Q: What does DFT-HSE06 give for MgY₂GeO₆ (R-3)?
A: The volume per atom is 10.9 Å3/atom.

Task: estimate the DFT-HSE06 result for a gallium dopant on a silicon site in HfSn₂SiO₈ (I-4m2) (1/4 substitution).
Answer: calculated largest spacing between adjacent energy levels near the Fermi level 3.684 eV, calculated energy of the lowest unoccupied state relative to the highest occupied state 0.176 eV, total spin moment per cell 1 Bohr magnetons and largest single-site spin moment (m_max) 0.185 Bohr magnetons

Task: estimate the DFT-PBEsol result for a rhodium dopant on a zirconium site in Ruddlesden-Popper Ba₂ZrO₄ (1/5 substitution).
Answer: unit cell dimension a 4.130 angstrom, cell parameter along the c axis 13.29 angstrom, mean dopant-site bond length (CN = 6) 2.011 angstrom and lattice volume change on a per-atom basis -2.257 %

Task: estimate the HSE03 result for a nickel dopant on a copper site in BaCu₂Ga₅ (Immm) (1/8 substitution).
Answer: electronic DOS in a window of about ±0.4 eV centered on the Fermi energy 0.288 states/eV per atom

Task: estimate the DFT-HSE06 result for the (100) facet of SrIn₂Bi (Pmmn) (film thickness 7.3 Å) (remark: doubtful).
Answer: workfunction 2.58 eV

Q: What does HSE12s give for the (100) facet of CaPt₂GaSi (P4/nmm) (film thickness 4.1 Å)?
A: The calculated band gap Eg is 0.00 eV.

Task: estimate the DFT-r2SCAN result for the (100) facet of ordered Sn₀.₂Ge₀.₈ (I4₁/a) (H-passivated thin film, t = 9.2 Å).
Answer: ionization potential 4.89 eV

Task: estimate the HSE06+D3(BJ) result for OsO₂Cl₂ (I4/mmm).
Answer: calculated band gap Eg 0.00 eV

Q: What does PBEsol+DMFT give for a manganese dopant on an iron site in Sc₂FeC₂ (C2/m) (1/6 substitution)?
A: The largest persistent d-electron local moment in the paramagnet is 0.572 Bohr magnetons and the max. d-shell μ_inst is 1.875 Bohr magnetons.

Q: What does RS-DDH give for a neutral helium interstitial in ordered Mg₀.₅Zn₀.₅S (P-4m2) (+1.5% biaxial strain in the (001) plane, 32-atom supercell)?
A: The calculated largest spacing between adjacent energy levels near the Fermi level is 4.115 eV and the calculated energy of the lowest unoccupied state relative to the highest occupied state is 4.115 eV.

Task: estimate the DFT-PBEsol result for Sc2CoRh3Sn2 (Fmmm).
Answer: volume per atom 15.8 Å3/atom

Q: What does MS2 give for Sc4As2PSe (P4/mmm)?
A: The ΔEf is -1.59 eV atom⁻¹.

Q: What does DFT-r2SCAN give for a hafnium dopant on a vanadium site in Ag₂VAsO₆ (P-1) (1/4 substitution) (remark: doubtful)?
A: The substitution energy E_sub is -1.23 eV.

Task: estimate the DFT-HSE06 result for a neutral Li vacancy in Li2MnF5 (C2/c) (32-atom cell).
Answer: calculated largest spacing between adjacent energy levels near the Fermi level 3.363 eV, calculated energy of the lowest unoccupied state relative to the highest occupied state 3.363 eV, total spin moment per cell 1 Bohr magnetons and largest single-site spin moment (m_max) 3.432 Bohr magnetons

Task: estimate the DD-r2SCANH result for Rb₂LaBiS₄ (P2/m).
Answer: calculated largest spacing between adjacent energy levels near the Fermi level 3.200 eV and calculated energy of the lowest unoccupied state relative to the highest occupied state 3.200 eV

Task: estimate the DFT-HSE06 result for a neutral tantalum antisite on the niobium site in TiTaNb (P3m1) (cell size N_atoms = 27).
Answer: electronic DOS in a window of about ±0.4 eV centered on the Fermi energy 1.069 states/eV per atom

Task: estimate the DFT-HSE06 result for the (100) facet of SrAu₂ZnSn (I-4m2) (film thickness 4.4 Å).
Answer: calculated band gap Eg 0.00 eV

Q: What does DFT-r2SCAN give for a neutral tungsten vacancy in V₂WFe (Fm-3m) (32-atom supercell, referenced to the pure elements)?
A: The defect formation enthalpy ΔHf is 1.70 eV.

Q: What does DFT-PBEsol give for WRuGe₂ (Fm-3m)?
A: The electronic DOS in a window of about ±0.2 eV centered on the Fermi energy is 1.160 states/eV per atom, the mean magnitude of the group velocity on the Fermi surface is 3.480 10⁵ m/s, the GH is 47.08 GPa, the VRH Young's modulus is 132.0 GPa, the second-order elastic constant C11 is 332.7 GPa and the second-order elastic constant C12 is 170.2 GPa.

Q: What does HSE03 give for YNiGe2 (Cmcm)?
A: The calculated band gap Eg is 0.00 eV.

Q: What does EAM (force field) give for Au8Al (I4/mmm)?
A: The volume per atom is 17.0 Å3/atom.

Q: What does WC give for Ga₃Al₄N₇ (R3m)?
A: The calculated largest spacing between adjacent energy levels near the Fermi level is 2.833 eV and the calculated energy of the lowest unoccupied state relative to the highest occupied state is 2.833 eV.

Task: estimate the SCAN result for a neutral silicon vacancy (site 1 of 3) in Si₇C (I-42m) (in the silicon-rich limit, using a cell of 32 atoms) (remark: doubtful: it includes the strain energy of another functional's geometry).
Answer: defect formation enthalpy ΔHf 3.70 eV

Q: What does RS-DDH give for lithium niobite (P6₃/mmc)?
A: The calculated largest spacing between adjacent energy levels near the Fermi level is 2.406 eV and the calculated energy of the lowest unoccupied state relative to the highest occupied state is 2.373 eV.

Task: estimate the MACE-MPA-0 (machine-learned potential) result for Rh₃NiAl₄ (P4/mmm).
Answer: volume per atom 13.2 Å3/atom

Q: What does PET-OMat-S (machine-learned potential) give for a gallium dopant on a platinum site in L12 CrPt₃ (1/24 substitution)?
A: The substitution energy E_sub is -0.85 eV.

Q: What does DFT-r2SCAN give for the (110) facet of VMnRuZn (F-43m) (film thickness 4.2 Å) (remark: doubtful)?
A: The mean nearest-neighbour distance is 2.474 angstrom, the geometric slab thickness excluding atomic radii is 2.617 angstrom and the shortest interatomic contact is 2.422 angstrom.

Q: What does DFT-PBEsol give for Ti5Pt5Ge3Si2 (R3m)?
A: The GH is 67.93 GPa, the VRH Young's modulus is 180.1 GPa, the second-order elastic constant C11 is 276.2 GPa and the second-order elastic constant C12 is 127.3 GPa.

Q: What does WC give for a neutral platinum vacancy in SrPt₂ZnIn (I-4m2) (25-atom supercell, referenced to the pure elements) (remark: doubtful: it includes the strain energy of another functional's geometry)?
A: The defect formation enthalpy ΔHf is 1.67 eV.

Q: What does DFT-HSE06 give for the (010) facet of In₂TeMoO₈ (Cmmm) (film thickness 10.4 Å)?
A: The calculated band gap Eg is 0.44 eV.

Task: estimate the SG4 result for a lead dopant on an aluminum site (site 1 of 3) in Ni₄AuAl₃ (P4/mmm) (1/12 substitution).
Answer: substitution energy E_sub 2.98 eV

Task: estimate the DFT-r2SCAN result for an arsenic dopant on a sulfur site (site 1 of 3) in tetragonal indium(III) sulfide (1/24 substitution) (remark: doubtful).
Answer: total spin moment per cell 0.333 Bohr magnetons and largest single-site spin moment (m_max) 0.121 Bohr magnetons